1. Ge1 Li3 (R-3m): r2SCAN, from the optical spectrum plasma energy of the free electrons 5.00 eV